BeCu3O4 (P-43m, no. 215) / GGA-PBEsol (remark: doubtful: the cell is unstable against strain in DFT) / Hill-averaged shear modulus GH 34.59 GPa / isotropic Young's modulus in the Voigt–Reuss–Hill (VRH) scheme 97.22 GPa / elastic stiffness constant C11 225.1 GPa / elastic stiffness constant C12 143.5 GPa / elastic stiffness constant C44 30.99 GPa / Poisson's ratio νH in the Hill approximation 0.405